{"compound": "Be2Ge2P3As", "space_group": "C2", "method": "DD-r2SCANH", "calculated E_gap [eV]": 1.49}
{"compound": "SrMg5P4", "space_group": "P-3m1", "method": "SevenNet-0+D3(BJ) (machine-learned potential)", "cell volume per atom [Å³ per atom]": 20.6}